Calculated properties

HSE06+D3 gives diopside (calcium magnesium metasilicate) in C2/c a static dielectric constant of 7.8. In the lab, CaMgSi2O6 (C2/c) shows a static permittivity of 8.3 (monoclinic C2/c, ceramic, at 8-12 GHz, corrected for porosity).